DFT results

Calculations on a single silicon vacancy near the boundary between SiO₂ and (110) Si₀.₇₅Ge₀.₂₅ epitaxially strained to Si (4.5 Å deep in Si₀.₇₅Ge₀.₂₅ from interface 2, site coordinated by 1 Ge and 3 Si) with HSE06 (remark: one site in one model; a nearby site is lower; a lower state of another sort isn't counted; this method missed its lab check) yield a -1/-2 CTL relative to the Si₀.₇₅Ge₀.₂₅ VBM of 0.78 eV, an EC − Et (-1/-2, Si₀.₇₅Ge₀.₂₅) of 0.11 eV, a (-1/-2) charge transition level above the a-SiO₂ VBM of 4.64 eV and a depth of the (-1/-2) defect level below the conduction band edge of amorphous SiO₂ of 2.83 eV.
Calculations on a phosphorus vacancy defect in gallium phosphide GaP (charge +1, atom: Ga with 3 P at 2.31 Å, 2.7 Å from the defect) with PBEsol ΔSCF on r2SCAN geometries (remark: such values missed their lab check, which had only other elements) yield a Ga 2p XPS chemical shift relative to the defect-free host of 0.62 eV.